Simulation summary

With r²SCAN, we obtain for Fe$_{2}$CaSiC (Cmcm) a states at the Fermi level of 0.44 per eV per atom.
With r2SCAN+U, we obtain for Mn$_{4}$Cu$_{3}$GdO$_{12}$ (Im$\bar{3}$) a volume of 9.6 Å³ per atom.
With r2SCAN+U, we obtain for Co3(BO3)2 (P21212) a net magnetic moment of 0.00 μB per atom.
Calculations on chromium(II) fluoride (P2$_{1}$/c) with r2SCAN+U yield a mean electron effective mass of 3.10 electron masses.
Calculations on GaBaN (Pmma) with r2SCAN+rVV10 yield a states at the Fermi level per eV per atom of its element (Ba 5d) of 0.12, a states at the Fermi level per eV per atom of its element (Ga 4s) of 0.021, a states at the Fermi level per eV per atom of its element (Ga 4p) of 0.16 and a states at the Fermi level per eV per atom of its element (N 2p) of 0.15.
Calculations on ReNa$_{4}$N$_{3}$ (Cc) with r²SCAN yield an elastic constant (C11) of 73.5 GPa, an elastic constant (C12) of 31.4 GPa, an elastic constant (C13) of 32.5 GPa, an elastic constant (C22) of 73.0 GPa, an elastic constant (C23) of 34.6 GPa and an elastic constant (C33) of 73.0 GPa.
With r2SCAN+U, we obtain for Fe$_{2}$Cs$_{8}$O$_{7}$ (P2$_{1}$/c) a nearest neighbours (Fe–O) of 1.89 Å and a nearest neighbours (Cs–O) of 2.85 Å.
Calculations on Sn$_{3}$Ga$_{5}$Ba$_{2}$ (C2/c) with r²SCAN yield an electrons per atom (filled shells, Ba 5p) of 5.9, a band centre from the Fermi level (filled shells, Ba 5p) of -14.31 eV, an electrons per atom (filled shells, Ga 4s) of 1.2, a band centre from the Fermi level (filled shells, Ga 4s) of -6.35 eV, an electrons per atom (filled shells, Ga 4p) of 2.2 and a band centre from the Fermi level (filled shells, Ga 4p) of -3.50 eV.
Calculations on PdTlPS$_{4}$ (I4/mcm) with r2SCAN+rVV10 shifted to the HSE06 gap yield a refractive index at long wavelengths of 2.39, an electronic permittivity of 5.72, a refractive index at 589 nm of 2.60, a birefringence at long wavelengths of 0.366, a birefringence at 589 nm of 0.518 and an onset of direct absorption at 1 per μm of 2.41 eV.
With HSE06, we obtain for Ba2VO4 (Pnma) a theoretical least direct gap of 2.55 eV.
Calculations on Au$_{2}$Ag$_{3}$Cu$_{2}$ (Cmmm) with r²SCAN yield an absorption of a small sphere in water (400 to 700 nm) of 30 μm²/μm³ and an absorption of a small sphere in water (700 to 1350 nm) of 1.6 μm²/μm³.
With r2SCAN+rVV10, we obtain for AlAgSiTe$_{4}$ (I$\bar{4}$) a bulk over shear modulus of 1.83, a longitudinal sound speed of 3.39 km/s, a transverse sound speed of 1.91 km/s, a mean sound speed of 2.12 km/s, a Debye temperature of 203 K and a minimum lattice thermal conductivity of 0.41 W/(m K).
Calculations on Rh$_{3}$ZrMg$_{2}$ (P4/mmm) with r²SCAN yield a volume of 15.8 Å³ per atom.
With r2SCAN+rVV10, we obtain for C$_{4}$H$_{6}$I$_{2}$S$_{3}$ (P2$_{1}$/c) a mean Bader charge (C) of -0.22 e, a mean Bader charge (H) of 0.07 e, a mean Bader charge (S) of 0.23 e and a mean Bader charge (I) of -0.12 e.
Calculations on Y2Co2NiB6 (Cmmm) with r²SCAN (remark: metallic, and in good metals electrons carry most of the heat) yield an electronic thermal conductivity by Wiedemann Franz at 300 K of 29 W/(m K), a bulk over shear modulus of 1.35, a longitudinal sound speed of 8.19 km/s, a transverse sound speed of 5.00 km/s, a mean sound speed of 5.52 km/s, a Debye temperature of 754 K and a minimum lattice thermal conductivity of 2.1 W/(m K).
With r2SCAN+rVV10, we obtain for SnSbP (Cm) a states at the Fermi level of 0.20 per eV per atom.